Calculated properties

* La2VPt3Si4 [P-4m2], Zn substituting for Si (site 2 of 3), 1 in 16: HSE ΔE_sub 0.73 eV
* Ti3B4 [C2/m], Ga substituting for B (3-fold site), 1 in 20: MACE-MPA-0 (machine-learned potential) ΔE_sub 3.94 eV
* Zr6PdIn [No. 200], Pb replacing In, 1 of 4 replaced: PET-MAD-S 1.6 (machine-learned potential) ΔE_sub 0.17 eV
* In8Te3Se3S2 [No. 6], Ga replacing In (site 7 of 8), 1 of 16 replaced: SOGGA11 (remark: doubtful: it includes the strain energy of another functional's geometry) ΔE_sub 0.13 eV
* stannite Cu2ZnSiTe4, As replacing Zn, 1 of 4 replaced: r²SCAN ΔE_sub 2.46 eV
* TaRuPt2 [No. 123], W replacing Ta, 1 of 8 replaced: rVV10 (remark: doubtful: it includes the strain energy of another functional's geometry) ΔE_sub 1.76 eV
* Cr23C6 [No. 225], N replacing C, 1 of 6 replaced: HSE (remark: doubtful: it includes the strain energy of another functional's geometry) ΔE_sub -0.03 eV
* B2 CoGa [Pm-3m], Be substituting for Ga, 1 in 16: GGA-PBEsol ΔE_sub 0.02 eV
* beta-molybdenum diboride, Zn replacing Mo, 1 of 8 replaced: GGA-PBEsol ΔE_sub 2.98 eV
* Pd13Al9 [No. 164], Zn replacing Al (site 1 of 3), 1 of 18 replaced: HSE (remark: doubtful) ΔE_sub 0.74 eV
* BeO [P42/mnm], Si substituting for Be, 1 in 16: HSE (remark: doubtful: it includes the strain energy of another functional's geometry) ΔE_sub 6.53 eV
* AgNCO [No. 148], B replacing N, 1 of 12 replaced: HSE ΔE_sub -0.02 eV
* TaTe2, Nb substituting for Ta in a sheet, 1 in 12: r²SCAN (remark: doubtful: the cells may differ in a second way, such as a distortion that only some of them made, so their differences needn't come from the stated change) ΔE_sub -0.66 eV
* ordered Sn0.1875Ge0.0625Si0.75 [No. 8], Ga replacing Sn (next to 3 Si and 1 Sn), 1 of 9 replaced: MACE-MPA-0 (machine-learned potential) ΔE_sub -0.34 eV
* KNbO3 [Amm2], Cd substituting for K, 1 in 6: r²SCAN ΔE_sub 3.34 eV
* PdCu3N [Pm-3m], S substituting for N, 1 in 8: r2SCAN+rVV10 ΔE_sub 1.28 eV
* Au5In [No. 123], Ag replacing Au (next to 9 Au and 1 In), 1 of 20 replaced: PET-OMat-S (machine-learned potential) ΔE_sub -0.06 eV
* ZB indium monoarsenide, Hf replacing In, 1 of 27 replaced: HSE (remark: doubtful) ΔE_sub 0.44 eV
* Cs2Ni3S4 [P63/mmc], Se substituting for S (site 1 of 2), 1 in 16: r²SCAN ΔE_sub 0.34 eV
* RuO2 [C2/m], Cl substituting for O (site 1 of 3), 1 in 24: r²SCAN ΔE_sub 2.05 eV
* Pb5Ge3O11 (PGO) [No. 143], Sb replacing Pb (site 7 of 9), 1 of 15 replaced: r2SCAN+rVV10 ΔE_sub 1.92 eV
* Rb2MgZn2Se4 [C2/m], Cu substituting for Mg, 1 in 4: r²SCAN ΔE_sub 2.97 eV
* HfNAt, C replacing N in a sheet, 1 of 8 replaced: GGA-PBEsol ΔE_sub 3.62 eV
* LaLu2TaO7 [Cmcm], Nb substituting for Ta, 1 in 4: r2SCAN+D3(BJ) ΔE_sub 0.81 eV
* Ba3NiN2O [No. 123], Cl replacing O, 1 of 4 replaced: GGA-PBEsol ΔE_sub 1.18 eV
* Sn5Te6 [No. 12], In replacing Sn (site 1 of 3), 1 of 15 replaced: optB88-vdW (remark: doubtful: it includes the strain energy of another functional's geometry) ΔE_sub -0.09 eV
* NiAs-type AuSn, Ru replacing Au, 1 of 16 replaced: r2SCAN+rVV10 (remark: doubtful: it includes the strain energy of another functional's geometry) ΔE_sub 0.31 eV
* Zr2Pd9Zn [P4/mmm], Li substituting for Pd (site 4 of 4), 1 in 36: r²SCAN ΔE_sub -0.01 eV
* In2BNP2 [No. 156], Ge replacing B, 1 of 4 replaced: PET-OMat-S (machine-learned potential) ΔE_sub -0.01 eV
* geikielite (magnesium titanium trioxide), Ir replacing Ti, 1 of 8 replaced: r²SCAN (remark: doubtful) ΔE_sub 8.65 eV
* ordered Zr0.5Ti0.5Se2 [No. 10], Re replacing Ti, 1 of 4 replaced: optB88-vdW (remark: doubtful: it includes the strain energy of another functional's geometry) ΔE_sub 3.97 eV
* HgWO4 (mercuric tungstate) [No. 15], Zn replacing Hg, 1 of 4 replaced: r²SCAN ΔE_sub -1.95 eV